{"compound": "Na₂ScCrO₄", "space_group": "P2/m, no. 10", "method": "DFT-PBEsol", "volume [Å³/atom]": 10.8}
{"compound": "ordered Sn₀.₂₅Ge₀.₇₅", "space_group": "P4̄m2, no. 115", "method": "GFN1-xTB (tight binding)", "volume [Å³/atom]": 26.1}